DFT results

PBE0-D3(BJ)//ωB97X-D3(BJ) predicts that the CClBr₂ + Cl channel of gas-phase CCl₂Br₂ dissociation (remark: not checked against measurements) has a BDE(0 K) of 2.79 eV. CCSD(T)//ωB97X-D3(BJ) gives the gas-phase dissociation SiFClBr2 → SiFBr2 + Cl (remark: not checked against measurements) a BDE(0 K) of 4.69 eV. PBE0-D3(BJ)//ωB97X-D3(BJ) gives the gas-phase dissociation Ru(allyl)Br(CO) → RuBr(CO) + allyl (remark: not checked against measurements; a ground state's spin is unsure) a BDE(0 K) of 3.19 eV. r2SCAN-D4//ωB97X-D3(BJ) predicts that the gas-phase dissociation PH2(tBu) → PH(tBu) + H (remark: not checked against measurements) has a BDE(0 K) of 3.31 eV. B2GP-PLYP-D3(BJ)//ωB97X-D3(BJ) gives the gas-phase dissociation nPr → C2H5 + CH2 (parent molecule: propyl radical) (remark: not checked against measurements) a BDE(0 K) of 4.12 eV. r2SCAN-D4//ωB97X-D3(BJ) gives the gas-phase dissociation thd → (CH3)3CCCHC(O)C(CH3)3 + O (parent molecule: the neutral radical of the 2,2,6,6-tetramethyl-3,5-heptanedionato ligand) (remark: not checked against measurements) a BDE(0 K) of 5.38 eV. PBE0-D3(BJ)//ωB97X-D3(BJ) predicts that the gas-phase dissociation As(OEt)2 → As(OEt) + OEt (remark: not checked against measurements; a structure keeps a stray imaginary mode) has a BDE(0 K) of 2.85 eV. CCSD(T)//ωB97X-D3(BJ) predicts that the gas-phase dissociation ReOF → ReO + F (remark: not checked against measurements; some of this molecule's thresholds have a large triples correction; a ground state's spin is unsure; lacks the spin-orbit correction) has a BDE(0 K) of 5.80 eV. r2SCAN-D4//ωB97X-D3(BJ) gives the gas-phase dissociation BH(OMe)2 → BH(OMe) + OCH3 (remark: not checked against measurements) a BDE(0 K) of 5.47 eV. r2SCAN-D4//ωB97X-D3(BJ) gives the RuOBr + Br channel of gas-phase RuOBr₂ dissociation (remark: not checked against measurements; a ground state's spin is unsure) a BDE(0 K) of 3.13 eV. B2GP-PLYP-D3(BJ)//ωB97X-D3(BJ) gives the gas-phase dissociation MoO2Cl(NMe2) → MoO2(NMe2) + Cl (remark: not checked against measurements) a BDE(0 K) of 4.50 eV. r2SCAN-D4//ωB97X-D3(BJ) predicts that the gas-phase dissociation InMe(CF3) → InMe + CF3 (remark: not checked against measurements) has a BDE(0 K) of 1.19 eV. r2SCAN-D4//ωB97X-D3(BJ) predicts that the reaction SiF(SH)(g) → SiF(g) + SH(g) (remark: not checked against measurements) has a BDE(0 K) of 3.73 eV. PBE0-D3(BJ)//ωB97X-D3(BJ) predicts that the AlH₂ + H channel of gas-phase AlH₃ dissociation (remark: not checked against measurements) has a BDE(0 K) of 3.37 eV. B2GP-PLYP-D3(BJ)//ωB97X-D3(BJ) gives the gas-phase dissociation TeCl(OiPr) → Te(OiPr) + Cl (remark: not checked against measurements) a BDE(0 K) of 2.67 eV. ωB97M-V//ωB97X-D3(BJ) gives the gas-phase dissociation AlCl3(py) → AlCl2(py) + Cl (py: pyridine) (remark: not checked against measurements) a BDE(0 K) of 5.47 eV. B2GP-PLYP-D3(BJ)//ωB97X-D3(BJ) gives the gas-phase dissociation AsH2(OH) → AsH(OH) + H (remark: not checked against measurements) a BDE(0 K) of 2.84 eV. B2GP-PLYP-D3(BJ)//ωB97X-D3(BJ) predicts that the gas-phase dissociation Hf(NMe2)3(OiPr) → Hf(NMe2)3 + OiPr (remark: not checked against measurements) has a BDE(0 K) of 5.49 eV. PBE0-D3(BJ)//ωB97X-D3(BJ) predicts that the GaI + F channel of gas-phase GaFI dissociation (remark: not checked against measurements) has a BDE(0 K) of 3.24 eV. CCSD(T)//ωB97X-D3(BJ) gives the gas-phase dissociation ZnClBr → ZnCl + Br (remark: not checked against measurements) a BDE(0 K) of 3.94 eV. ωB97M-V//ωB97X-D3(BJ) gives the gas-phase dissociation Sn(OH)(dmamp) → Sn(OH) + dmamp (dmamp: 1-dimethylamino-2-methyl-2-propoxo) (remark: not checked against measurements) a BDE(0 K) of 4.21 eV. ωB97M-V//ωB97X-D3(BJ) predicts that the gas-phase dissociation PGMEA → CH3OCH2CHCH3 + OAc (parent molecule: 1-methoxy-2-propyl acetate) (remark: not checked against measurements) has a BDE(0 K) of 3.88 eV. PBE0-D3(BJ)//ωB97X-D3(BJ) predicts that the TaBr₂ + O channel of gas-phase TaOBr₂ dissociation (remark: not checked against measurements; a ground state's spin is unsure) has a BDE(0 K) of 7.92 eV. ωB97M-V//ωB97X-D3(BJ) predicts that the NiO + I channel of gas-phase NiOI dissociation (remark: not checked against measurements) has a BDE(0 K) of 2.27 eV.